DFT results

We ran GGA-PBEsol on LiIrTe$_2$ (R-3m, no. 166) and found that its energy of formation is -0.40 eV/atom. When SnGe5 (P3m1) (at 6 GPa) is calculated with DFT-LDA, the volume is 21.9 Å³/atom.